Computed values

r2SCAN on r2SCAN+rVV10 geometries run on amorphous SiO2, reaction Si-O + H2O → Si-OH + H-O of one molecule with one Si-O bond, lowest found in a search over such bonds (remark: the same calculation in r2SCAN+rVV10 missed its lab check on reaction energies; a learned potential made the glass) finished: overall reaction energy from the free gas molecule and guest-free glass to the product (negative if downhill) = -0.69 eV
r2SCAN on r2SCAN+rVV10 geometries run on a-ZrO2, one Ar atom, at one cell's bottleneck, centred 2.23 Å from the nearest atom of the undisturbed glass, closest contact Ar to O 2.59 Å (remark: not checked against measurements; a learned potential made the glass; bonds of the glass change; what the saddle joins is unconfirmed; the barrier is only a lower bound for its path) finished: activation energy of permeability (peak of the lowest-barrier path across the glass, gas-phase reference) = 5.51 eV, activation energy for diffusion, from the most stable site to the top of the easiest path through the glass = 4.02 eV
GGA-PBEsol run on polar orthorhombic (Pca21) HfO2 with Ce on 6.25% of the cation sites, (111) film at 0% biaxial strain, one quasi-random Hf30Ce2O64 cell, lowest unconstrained path found for polarization reversal in 32 formula units (remark: not checked against measurements) finished: ferroelectric switching energy barrier = 55.4 meV per formula unit
RPBE on rescaled PBEsol geometries run on Mo (Im-3m, No. 229), Co solute atom at the (110) surface, unreconstructed, with the step along [1-11], on the vicinal (5 4 -1) surface with terraces 11.5 Å wide, one Co per 8.1 Å of step, relative to Co in place of a top-layer Mo atom in the terrace's middle (remark: not checked against measurements; a single point with large forces left, so relaxing it would change the energy) finished: relative energy of the solute on a step-edge Mo lattice site = -0.26 eV, E_site (solute replacing top-layer Mo at the step foot) = 0.42 eV, site energy as a step-attached adatom (extra Mo atom referenced to the bulk) = -0.03 eV, E_site (solute adatom on the terrace, μ_Mo = E_bulk per atom) = 0.34 eV
ωB97M-V//ωB97X-D3(BJ) run on gaseous SbI, name: antimony monoiodide (remark: not checked against measurements) finished: IP_vert = 8.05 eV, adiabatic ionization energy (AIE) = 8.02 eV, adiabatic EA = 1.71 eV
r2SCAN+rVV10 run on beryllium-doped wurtzite Zn0.67Mg0.33O (16.7% of cation sites), stress-free, one quasi-random Zn24Mg16Be8O48 cell finished: ρ = 4.502 g/cm3, effective frequency of polar phonons polarised perpendicular to c = 469 cm^-1, effective polar phonon frequency parallel to c = 432 cm^-1
one-shot HSE06 on r2SCAN+rVV10 orbitals and geometries run on free-standing TiO2(110) thin film (rutile, P42/mnm, 4 cation layers), 2×1 cell, with 2 NH3 taken up on each face per 38 Å² cell (remark: not checked against measurements; sensitive to the arrangement of H; one-shot gaps come out too wide in this compound; the k-mesh can miss a band edge) finished: depth of the bulk conduction band minimum below the mean vacuum level of the two faces = 1.38 eV
HSE06 ΔSCF on r2SCAN+rVV10 geometries run on bixbyite-phase In2O3 (111) surface after fluorination (3.4 × 10¹⁴ bridging F atoms/cm²), surface O atom (bonded to 3 In; 0.6 Å below the surface's top heavy atom; one of 9 alike) (remark: its lab check passed, but had no case like this) finished: O 1s binding energy (referenced to the vacuum level, calibrated to one measured line) = 535.23 eV, O 1s relative binding energy (substrate line set to zero) = -0.14 eV
RPBE//rev-vdW-DF2 run on the reaction CH2CH* → CH2* + CH* on Si-terminated C49-TiSi2(021) (axes a < c < b) (remark: the barrier may be too low, as DFT didn't follow the whole path) finished: intrinsic activation energy of the surface step, from the adsorbed reactant = 1.01 eV
transition-state theory on optB88-vdW//r2SCAN+rVV10 run on bare Co(0001), reaction Ru(tmm)(CO)3 → C7H5O3Ru* + H* (by C-H scission; Ru(tmm)(CO)3 = tricarbonyl(trimethylenemethane)ruthenium) at a full inhibitor layer of aniline (bound by aniline → C6H6N* + ½ H2; 2.0 per nm²), 1.47 nm² cell, gas at 10 Pa (remark: not checked against measurements; from a constrained structure, not a true saddle; the inhibitors move aside, over an unknown barrier; the top may be a constrained point on the way into the layer; with estimated vibrations) finished: Arrhenius activation energy at 250 °C, relative to the adsorbed state = 0.65 eV, decadic logarithm of the rate coefficient in s⁻¹ for reaction out of the adsorbed state at 250 °C = 5.8, log10 of the reverse rate constant in s⁻¹ at 250 °C = -10.3, base-10 logarithm of the reactive sticking coefficient, 250 °C = -7.7
B3LYP-D4/C-PCM with no outer waters run on [CrCl(OH)(H2O)4]⁺(aq), octahedral, quartet finished: Cr–Cl bond length = 2.308 angstrom, Cr–O(hydroxo) bond length = 1.864 angstrom, shortest Cr–Ow bond distance = 2.043 angstrom, greatest chromium–oxygen bond length to an aqua ligand = 2.096 angstrom
HSE06 hybrid DFT run on Si, antimony at a substitutional site paired with interstitial hydrogen, net spin 0 μB at charge +2 and 1 μB at charge +1 (remark: one charge is never the lowest (negative U); the pair isn't bound at some charges; such energies were too low in their lab check) finished: classical (Franck-Condon) emission energy for radiative electron capture at charge +2 = 0.42 eV, vertical optical ionization energy, electron to the conduction band, initial charge state +1 = 0.55 eV, vertical luminescence energy for valence-band hole capture, initial defect charge +1 = 0.59 eV, optical ionization energy (vertical) for hole detrapping from charge +2 = 0.72 eV
PBE0-D3(BJ)//ωB97X-D3(BJ) run on the gas-phase dissociative ionization e⁻ + MoO2S → MoOS + O⁺ + 2 e⁻ (remark: not checked against measurements) finished: 0 K thermochemical threshold energy = 19.45 eV
GGA-PBEsol run on the Nb adatom on Si-terminated C40 NbSi2(10-11), top atoms shifted to the lowest form found in the cut's own cell (remark: the same calculation in r2SCAN missed its lab check on pure metals' adatoms; its lowest form is Nb on Si's site plus Si adatom; a lower path may exist; this form of the face wouldn't be stable in equilibrium) finished: migration barrier across [010] relative to the lowest metastable state on the path = 1.69 eV
ωB97M-V//ωB97X-D3(BJ) run on gas-phase silylation Ir(acac)(CO)2 + SiHCl3 → Ir(SiCl3)(CO)2 + Hacac, Hacac: acetylacetone (enol), acac: acetylacetonate (remark: not checked against measurements) finished: enthalpy of reaction at 298 K = 102.0 kJ mol⁻¹, Gibbs free energy change for the reaction at 100 °C and 1 bar = 90.4 kJ mol⁻¹, Gibbs free energy change for the reaction at 200 °C and 1 bar = 87.7 kJ mol⁻¹, Gibbs free energy change for the reaction at 300 °C and 1 bar = 85.0 kJ mol⁻¹, Gibbs free energy change for the reaction at 400 °C and 1 bar = 82.4 kJ mol⁻¹
r2SCAN+rVV10 run on Si0.5Ge0.5(100)(2×1) at 1 ML H coverage (one H on each dimer atom), BCl3 adsorbed, 1.22 nm² cell (remark: one random arrangement of the alloy) finished: d_min(B_molecule–H_surface) = 2.58 angstrom